1. Ag3Cu (P4/mmm), neutral Ag vacancy (site 1 of 4), 32-atom cell: DFT (r2SCAN) density of states within about 0.4 eV of the Fermi level 0.291 states/eV per atom
2. Ta4Cu3 (P6/mmm): r²SCAN+SOC density of states within about 0.4 eV of the Fermi level 0.777 states/eV per atom
3. Sr₂Pd₄As₃ (I4̄m2, tetragonal), gold atom occupying a palladium lattice site (3-fold site), sublattice concentration 1/20: HSE03 density of states within about 0.4 eV of the Fermi level 0.298 states/eV per atom
4. Hf2Zr3Sb3 (P63/mcm), Ta substituting for Hf, 1 in 8: r²SCAN+SOC density of states within about 0.4 eV of the Fermi level 0.764 states/eV per atom
5. Zr₂VAl₃ (R3̄m, rhombohedral), zinc atom occupying an aluminum lattice site, sublattice concentration 1/12: hybrid DFT (HSE06) density of states within about 0.4 eV of the Fermi level 0.600 states/eV per atom
6. AuInO₂ (R3̄m, rhombohedral), neutral interstitial gold, 28-atom host supercell: vdW-DF-cx density of states within about 0.4 eV of the Fermi level 0.079 states/eV per atom
7. Pd₂Cu₃ (C2/m, monoclinic): hybrid DFT (HSE06) density of states within about 0.4 eV of the Fermi level 0.217 states/eV per atom
8. Pd3In (Pm-3m), Rh substituting for Pd, 1 in 24: r²SCAN+SOC density of states within about 0.4 eV of the Fermi level 0.743 states/eV per atom
9. ordered Hf₀.₆₂₅Zr₀.₃₇₅C (P3m1, trigonal): TASK density of states within about 0.4 eV of the Fermi level 0.180 states/eV per atom
10. Sc₂VRh₅B₂ (P4/mbm, tetragonal), molybdenum atom occupying a vanadium lattice site, sublattice concentration 1/4: DFT (r2SCAN) density of states within about 0.4 eV of the Fermi level 0.417 states/eV per atom, spin polarisation near the Fermi level 27.76 %, net spin moment of the cell 5.803 μB, largest spin moment on one atom 1.655 μB
11. La₉ScSn₂ (P4/mmm, tetragonal): DFT (PBEsol) density of states within about 0.4 eV of the Fermi level 1.280 states/eV per atom
12. ZrCuGe (Pnma, orthorhombic): hybrid DFT (HSE06) density of states within about 0.4 eV of the Fermi level 0.324 states/eV per atom